## thermal ALD of TaN on N-terminated ε-TaN(10-11) from TaI5, then NH3, then H2, doses: 10 Pa for 2 s then 100 Pa for 10 s then 100 Pa for 10 s, with 5 s purges
a mean-field microkinetic model on r²SCAN+rVV10//rev-vdW-DF2 (worse than guessing on published processes) results
remark: this model missed its lab check; the model lacks some of a nitride's states, so a lack of growth may be false; no growth of TaN; that may be false, as this functional puts deposition too far uphill; the amount may depend on the film's assumed reach
net N growth per cycle (400 °C): 0.12 atoms/nm²
net Ta growth per cycle (400 °C): 0.12 atoms/nm²